Q: What does ωB97M-V//PBE0-D3(BJ) give for the gas-phase reaction Si(NHiPr)(NMe2)3 → SiH(NMe2)3 + HN=CMe2 (remark: not checked against measurements)?
A: The ΔH^‡(298 K), single step is 304.6 kJ mol⁻¹, the Δ‡G (one step, 298 K, 1 bar) is 309 kJ mol⁻¹, the Δ‡G (one step, 500 K, 1 bar) is 311 kJ mol⁻¹ and the Δ‡G (one step, 700 K, 1 bar) is 314 kJ mol⁻¹.

Q: What does B2GP-PLYP-D3(BJ)//ωB97X-D3(BJ) give for the gas-phase ion-pair formation e⁻ + SiMe2(iBu) → SiMe2⁻ + iBu⁺ (rearranged) + e⁻ (remark: not checked against measurements)?
A: The thermochemical threshold E_th(0 K) is 8.64 eV.